DFT results

an extra Cl atom in amorphous Ta4N5, in one cell, at the highest saddle of the easiest endless path, with nearby atoms Ta 2.36, N 2.38, N 2.43, N 2.52, N 2.52, Ta 2.58, Ta 2.63, Ta 2.99 Å away, without zero-point energy
functional: RPBE on rescaled r2SCAN geometries
remark: not checked against measurements; a most stable site has a host atom moved to another place, and a lower one may have been missed; for H in metallic glasses such barriers are mostly above the measured ones; a learned potential made the glass
Ea,diff: 4.11 eV

pristine GaN(101̄0), C atom (in C4H13N2Si; bonded to 3 H and N; C-N 1.45 Å; one of 2 alike) of reacted SiH(NMe2)3 (split into C4H13N2Si (on Ga and N) and C2H6N (on Ga)), surface coverage 1.01 nm⁻²
functional: r2SCAN on r2SCAN+rVV10 geometries
remark: other products may be lower
ground-state QTAIM charge of C: 0.43 e
q_Bader(C) with the core hole (hole charge included): -0.73 e
Bader electron gain ΔN of the adsorbate in response to core ionization (overestimates the transferred charge): 0.15
range of initial-state C 1s core-level shifts among like atoms (max − min): 0.07 eV